Computed values

Calculations on Ni4SiP [P4/mmm] with r²SCAN yield a theoretical band gap of 0.00 eV.

With HSE, we obtain for rhombohedral LiSmS$_{2}$ [R-3m] (remark: 4f levels left out) a theoretical least direct gap of 3.59 eV.

Calculations on RbTe2O4Cl [P4/mmm] with HSE yield a theoretical least direct gap of 2.51 eV.

With r2SCAN+rVV10, we obtain for monoclinic vanadyl arsenate (VO(AsO$_{4}$)) [C2] a formation energy of -1.89 eV/atom.

Calculations on GdCuSi [P-6m2] with r²SCAN yield a density of 7.16 g/cm³, an energy above competing phases of 14 meV/atom, a cohesive energy of 4.86 eV/atom and a states at Fermi level of 0.41 per eV per atom.

With r²SCAN, we obtain for trigonal Mg$_{2}$ZnCl$_{6}$ [P-31m] a theoretical least direct gap of 5.59 eV.

Calculations on tetragonal thorium nitride iodide (ThNI) [P4/nmm] with r2SCAN+D4 yield an exfoliation energy of 13.2 meV/Å².

With r²SCAN, we obtain for trigonal PdPtCu [P3m1] a density of 14.39 g/cm³, an energy above competing phases of 26 meV/atom, a cohesive energy of 4.66 eV/atom and a states at Fermi level of 1.05 per eV per atom.

Calculations on the 2.5 nm HfO$_{2}$ film on 0.5 nm SiO$_{2}$ with a top electrode of TaC, 3 N in the oxygen atomic layer and 1 Mo in the contact layer with VASP (PBE) yield a threshold voltage of 0.144 V, a log10 of the gate leakage of -5.14 A/cm² and an effective work function of 4.35 eV.

With r²SCAN, we obtain for orthorhombic potassium tetrafluorozincate (K$_{2}$ZnF$_{4}$) [Pbam] a density of 3.36 g/cm³ and a cohesive energy of 3.77 eV/atom.

Calculations on Ga2In2AsSb3 on InAs at −1% strain, cation first with GGA-PBEsol yield a size of the barrier's strain of 2.88 %.

Calculations on the (010) surface of Ga2Al2SeS5 [Pc] with r2SCAN+rVV10 yield a semilocal electron affinity of 3.62 eV and a semilocal ionisation energy of 6.14 eV.